| formula | symmetry | system | theory | remark | result |
|---|---|---|---|---|---|
| monoclinic ZrO₂(001) hydroxylated to 7.5 bridged OH groups/nm² | - | surface O atom (bonded to 2 Zr, and to Zr of the adsorbate; 0.7 Å below the adsorbate-free surface's top heavy atom; one of 2 alike) beside the adsorbed product of the step O-H* + Zr(NMe2)4 → O-Zr(NMe2)3* + HNMe2, adsorbate coverage of 0.93 per nm² | r²SCAN ΔSCF on r²SCAN+rVV10 geometries | its lab check passed, but had no case like this; the product may have lower forms | binding energy Eb of the oxygen 1s level with respect to the vacuum level of the surface without adsorbates (calibrated to one measured line) 534.60 eV; O 1s core-level shift with respect to the substrate line -0.43 eV; ΔBE_initial(O 1s) vs. substrate peak -0.46 eV; O 1s final-state shift vs. the substrate line 0.03 eV |
| SiO₂(101) (α-cristobalite, 4.9 single silanols/nm²) | - | reaction O-Ti(C5Me5)(OMe)2* + H2O → O-Ti(C5Me5)(OH)(OMe)* + MeOH (co-reactant's ligand exchange; following O-H* + Ti(C5Me5)(OMe)3 → O-Ti(C5Me5)(OMe)2* + MeOH; the grafted Ti is bonded to one O of the surface), lateral cell size 1.63 nm² | r²SCAN+rVV10 | - | product bond length r(Ti–O) for the newly formed bond 1.92 angstrom; product bond length r(H–O) for the newly formed bond 0.98 angstrom |
| titanium disilicide | Fddd | free-standing [001] nanowire (d = 1.28 nm), bulk lattice parameters ordered a < b < c, periodic unit Ti₂₆Si₅₂ with 78 atoms | r2SCAN meta-GGA | - | N_broken/N_bulk for bonds no longer than 3.06 Å in the ideal cut 21 %; fraction of atoms with CN < CN_bulk in the ideal bulk-truncated structure 64 % |
| amorphous In-Ga-Zn oxide (In:Ga:Zn = 2:3:1) | - | 102 O atoms, defect-free, quenched sample 3 | HSE06 on r²SCAN geometries | such values missed their lab check; a learned potential made the glass | mean absolute C_Q(¹⁷O) (all sites) 4.08 MHz; average magnitude of C_Q(¹⁷O) for the 62 O atoms bonded to 3 metals 4.98 MHz; average magnitude of C_Q(¹⁷O) for the 39 O atoms bonded to 4 metals 2.69 MHz |
| W interstitial in a-HfAl₂O₅ | - | midgap Fermi level | HSE06 on r²SCAN geometries | not checked against measurements; a learned potential made the glass; a higher charge may be more stable | ground-state charge state 4 e |
| V_O with added F near the a-La₂O₃/a-SiO₂ interface | - | d_int = 6.1 Å (in a-La₂O₃, from interface #1) | HSE06 hybrid DFT | one site in one model; a nearby site is lower; a lower state of another sort isn't counted; a lower structure may be missing; includes a wider rearrangement of the stack; not checked against measurements | EB, positive when bound, relative to interstitial F 5.2 Å deep in amorphous La₂O₃, EF at the centre of the amorphous La₂O₃ gap 1.08 eV |
| ClF₃ on Si₀.₅Ge₀.₅(100)-(2×1):Cl, one Cl on every dimer atom | - | molecular adsorbate, areal density 0.82 nm⁻² | r²SCAN+rVV10 | one random arrangement of the alloy; at best metastable, as a reacted form is lower in r2SCAN+rVV10 | shortest bond length between adsorbate Cl and surface Cl 2.67 angstrom; largest change in Cl-F bond length on adsorption 0.137 angstrom |
| h-boron nitride | P6₃/mmc | N_B defect, at the measured lattice, charge -1, spin 1/2, about Cs symmetry, nucleus: N with 1 N at 1.42 Å and 2 B at 1.43 to 1.47 Å, 1.42 Å from the atom with the most spin, mean of 2 alike | HSE06 hybrid DFT | a lower, rearranged state exists | p-orbital spin population in the atom's PAW sphere -0.003 electrons |
| Ni(100) (FM state) with Zr on one Ni site 1.7 Å deep | - | - | BEEF-vdW on rescaled rev-vdW-DF2 geometries | the same calculation in rev-vdW-DF2 missed its lab check on pure metals | Zr-on-Ni substitutional formation energy E_form with chemical potentials from the elemental solids (Ni ferromagnetic) -1.12 eV; segregation energy relative to the equivalent site 5.2 Å below the surface (negative if this site is favored) -0.19 eV |
| an extra Ge atom in organosilicate glass (SiCOH) with CH2 as a quarter of its bridges | - | charge 0, mean over cells | r2SCAN meta-GGA | the glass is a bond-switching model | Bader charge of germanium (Ge) at the beginning of the diffusion hop 1.08 e; total magnetization at the starting point of the migration path 0.0 μ_B; nearest-neighbor distance of Ge in the initial state of migration 1.57 angstrom; lattice strain energy of the amorphous network before the migration jump 6.30 eV |
| amorphous gallium-zinc oxide (1:5 Ga:Zn) | - | O atom (bonded to 4 Zn; 3.23 Å from the defect) at an O vacancy with one H 2.3 Å away (charge -1; as H on metal; the missing O was bonded to 1 Ga and 3 Zn; the metals nearest to the vacant site are Zn at 1.3 Å, Ga at 1.5 Å, Zn at 2.0 Å, Zn at 2.4 Å and Zn at 3.5 Å) | r2SCAN meta-GGA | not checked against measurements; a learned potential made the glass; metals trap two of the electrons, and in HSE06 such forms are almost never as stable as charge +1; without the cell's charged background, about 0.2 eV higher per unit of positive charge; with the core hole its sign may differ | O 1s XPS binding energy shift (initial-state approximation) referenced to the mean of all O sites in the defect-free film 0.14 eV; initial-state chemical shift of the O 1s XPS binding energy from the same atom's defect-free value 0.03 eV |
| SiH₂I₂ adsorption complex on clean Ta(110) | - | coverage 0.81 per nm², reacted: split into SiH (on Ta), H (on Ta) and 2 × I (on Ta), 1 Si-H and 2 I-Si bonds opened | r²SCAN+rVV10 | - | nonlocal dispersion contribution to the adsorption energy -0.70 eV |
| hydroxylated monoclinic (1̄11) HfO₂ with surface densities of 2.3 × 10¹⁴ cm⁻² terminal OH, 2.3 × 10¹⁴ cm⁻² bridging OH and 2.3 × 10¹⁴ cm⁻² H₂O | - | surface Hf atom (bonded to 7 O, and to F of the adsorbate; 2.4 Å below the adsorbate-free surface's top heavy atom) beside intact adsorbed MoF6, adsorbate coverage of 0.76 per nm² | HSE06 ΔSCF on r²SCAN+rVV10 geometries | its lab check passed, but had no case like this; a bond of the surface opens; less sure for a transition metal in a compound | Hf 4f7/2 core-level shift with respect to the substrate line 0.56 eV |
| activated complex in the gas-phase protolytic reaction between HfCl₄ and CH₃SH that yields Hf(CH₃S)Cl₃ and HCl | - | on the singlet potential energy surface | ωB97X-D3(BJ) | - | imaginary-mode wavenumber (magnitude) 215 cm⁻¹; total Hirshfeld charge of the reactant 1 fragment -0.06 e |
| rutile SnO2 | P42/mnm | Fe on Sn's site, in its lowest form at each charge | HSE06 hybrid DFT | not checked against measurements | charge-state +1 relaxation volume, Fermi level pinned to the valence band edge -9.6 Å3; trace of the relaxation volume tensor for q = +1, EF at the CBM -0.8 Å3 |
| polar orthorhombic (Pca21) Hf0.25Zr0.75O2 with Al on 12.5% of the cation sites and compensating vacancies on 3.12% of the O sites | - | stress-free, one quasi-random Zr21Hf7Al4O62 cell | DFT (PBEsol) | not checked against measurements; a more distorted form of the stress-free polar phase is lower | arithmetic mean of the Voigt and Reuss bulk moduli 165 GPa; Hill average of the shear modulus, μH 74 GPa |
| interstitial H near the interface of amorphous ZrO2 on amorphous Al2O3 | - | 0.3 Å into the amorphous Al2O3 from interface 2, bonded to 1 O at charge +1, bonded to 2 Zr at charge -1, Fermi level at the VBM of amorphous ZrO2, against H2 molecules | HISS | one site in one model; not checked against measurements | formation energy (q = -1) 4.71 eV |
| Y–Ce co-doped polar o-phase HfO₂ (Pca2_1) with Y on 6.25% and Ce on 3.12% of cation sites, compensated by vacancies on 1.56% of O sites | - | no applied stress, random alloy modelled by one Hf₂₉Y₂CeO₆₃ SQS, single-domain, axis convention: 1 the longest axis, 3 parallel to P on the fluorite-referenced branch | DFT (PBEsol) | not checked against measurements | C44 82 GPa; C55 80 GPa; C66 113 GPa |
| bare Mo(110) | - | ordered monolayer of the thiol C6HF5S (R-SH → RS* + ½ H2, R = pentafluorophenyl), 4.09 molecules per nm², 2 per cell | BEEF-vdW on rev-vdW-DF2 geometries | this kind of calculation missed its lab check; such changes were mostly too negative | work function shift relative to the uncoated surface 0.42 eV |
| ferroelectric lithium tantalate | R3c | Pd_Ta defect | HSE06 hybrid DFT | - | Pd–O nearest-neighbour bond length for charge -4 2.17 angstrom; Δr(Pd) from the lattice site, q = -4 0.10 angstrom; Pd–O nearest-neighbour bond length for charge -5 2.03 angstrom; Δr(Pd) from the lattice site, q = -5 1.33 angstrom |
| Sb_2 cluster on the bare buckled-dimer Ge(100) surface in its p(2×2) cell | - | unreacted with the surface | DFT (PBEsol) | the same calculation in r2SCAN+rVV10 missed its lab check | heaped or upright minus flat-lying energy difference 2.56 eV |
| single zinc adatom at a close-packed step of Al(100) | - | - | transition-state theory on r²SCAN+rVV10 | this method missed its lab check on barriers | step-edge diffusion hop rate per path along the lower side of the step at 25 °C 460000 s⁻¹; step-edge diffusion hop rate per path along the lower side of the step at 100 °C 1.2e+07 s⁻¹; step-edge diffusion hop rate per path along the lower side of the step at 250 °C 4.7e+08 s⁻¹; step-edge diffusion hop rate per path along the lower side of the step at 400 °C 3.7e+09 s⁻¹ |
| zinc-blende GaAs | F-43m | Si on As's site next to Te on As's site, in its lowest form at each charge | DD-r²SCAN | - | P_min (q = 0), lowest principal value of the elastic dipole tensor Pij (P > 0 for expansion) 5.5 eV; intermediate eigenvalue of the elastic dipole tensor in charge state 0 (positive for lattice expansion) 5.5 eV; maximum eigenvalue of the elastic dipole tensor Pij for q = 0 (positive = expansive) 5.6 eV |
| a 3-atom Sn cluster on bare RuAl(110) | - | lowest flat-lying form | DFT (PBEsol) | - | shortest intracluster Sn–Sn distance 3.15 angstrom; nearest-neighbour distance to surface Ru 2.59 angstrom; overall charge state of the cluster from Bader charge analysis 0.79 e; ms of the cluster (Hirshfeld, net) 0.0 μ_B; metal–support adhesion energy of the whole cluster, with the free cluster held in its adsorbed shape (positive if bound) 9.59 eV |